DFT results

Within CCSD(T) embedded in RPA+, Li migration by the interstitial mechanism in TiO2 (anatase, charge +1) (remark: this method missed its lab check) is found to have a migration barrier (in all three dimensions) of 0.59 eV. wurtz-stannite Ag2CdGeS4 was studied in r2SCAN meta-GGA, where its formation energy equals -0.45 eV per atom. Within r2SCAN meta-GGA, La3V2N6 (No. 139) is found to have a formation energy of -1.53 eV per atom. Within r2SCAN+rVV10, the (110) face of ordered AlSb0.5P0.5 (No. 122) (terminated by Al over SbP) is found to have an outer atoms move out from slab middle (Al) of -0.55 Å. Within r2SCAN meta-GGA, the (100) face of TmCr4Al8 (No. 139) (terminated by Al over Al and 4 Cr and, on the other side, terminated by TmAl4 over Al) is found to have a mean surface energy of 1.51 J/m² and a mean tensile surface stress averaged over directions of 0.9 N/m. Within r2SCAN meta-GGA, the (110) face of Y11Ni4In9 (No. 65) (terminated by half a layer of Y over YIn) is found to have a work function of 3.35 eV. Within r2SCAN+U, the (001) face of MgMo2O5 (No. 63) (terminated by O over Mo) is found to have a moment within spheres of topmost atoms (Mo) of 0.78 μB. Substitutional Zr on the Sc site (Zr_{Sc}) in ScAlCO (No. 186) was studied in r2SCAN with HSE06 band edges, where its transition level above valence band (+1/0) equals 1.81 eV and its transition level below conduction band (+1/0) equals 0.36 eV. Within r2SCAN meta-GGA, the (001) surface of Ti5Si4 (P41212) (ending in Ti over Si) is found to have a work function of 4.35 eV. Substitutional I on the Te site (I_{Te}) in Cu2ZrTe3 (No. 12) (Wyckoff position 4i (0.42, 0, 0.64), at the chemical potential limit that most favours the defect) was studied in r2SCAN+rVV10 with HSE06 band edges, where its formation energy with Fermi level at valence band top (charge +1) equals 0.82 eV and its formation energy with Fermi level at valence band top (charge 0) equals 1.05 eV. The (10-11) face of Co2Sn3Te3 (No. 148) (terminated by half a layer of Sn2Te2 over SnTe2) was studied in r2SCAN meta-GGA, where its work function equals 4.81 eV. N on O's site next to Y on Zr's site in monoclinic ZrO2 (P21/c) was studied in r2SCAN meta-GGA, where its binding energy (positive if they attract) (N_O(+5) + Y_Zr(-1) → N_O–Y_Zr(+4)) equals 1.16 eV, its binding energy (positive if they attract) (N_O(+4) + Y_Zr(-1) → N_O–Y_Zr(+3)) equals 1.00 eV, its binding energy (positive if they attract) (N_O(+2) + Y_Zr(-1) → N_O–Y_Zr(+1)) equals 0.56 eV and its binding energy (positive if they attract) (N_O(-1) + Y_Zr(-1) → N_O–Y_Zr(-2)) equals -0.34 eV. The (10-14) face of Ni2Fe3Sn(PO4)6 (No. 146) (terminated by 2 O over Fe2O2) was studied in r2SCAN meta-GGA, where its work function equals 7.33 eV. Within r2SCAN meta-GGA, a random solid solution of NbFe0.5Rh0.5P (No. 62) is found to have a volume of 13.4 Å³ per atom. A Cu-on-Sn antisite defect (Cu_{Sn}) in stannite-type CCdTS was studied in r2SCAN with HSE06 band edges (remark: further charges may be stable), where its unpaired electrons (charge 0) equals 1 and its unpaired electrons (charge -1) equals 2. Within r2SCAN+rVV10 with HSE06 band edges, the S self-interstitial (S_{i}) in MgHg2S3 (No. 36) (remark: further charges may be stable) is found to have a transition level above valence band (+4/+3) of 0.05 eV, a transition level below conduction band (+4/+3) of 1.70 eV, a transition level above valence band (+3/+2) of 0.10 eV, a transition level below conduction band (+3/+2) of 1.66 eV, a transition level above valence band (+2/0) of 0.67 eV and a transition level below conduction band (+2/0) of 1.08 eV.